Computed values

| Formula | System | Theory | Remark | Peak cross-section of the O K-edge absorption (1st of 2 peaks) [Mb] | Peak cross-section of the O K-edge absorption (2nd of 2 peaks) [Mb] |
|---|---|---|---|---|---|
| low-density a-InGaZnO4 model with ρ = 5.53 g·cm⁻³ | O atom (neighbours Ga at 1.90 Å (which has 4 O), Ga at 1.95 Å (4 O), Zn at 2.09 Å (4 O), In at 2.31 Å (4 O); 2.86 Å from the defect) at an O vacancy (charge +2; the missing O was bonded to 1 In and 2 Ga; nearest metals In at 2.1 Å, Ga at 2.6 Å, Ga at 2.6 Å, In at 3.3 Å and Zn at 3.4 Å), 1 eV broadening, energy scale calibrated to ZnO's measured peak | LAK with a full core hole on r2SCAN geometries | not checked against measurements; a learned potential made the glass | 1.51 | 0.56 |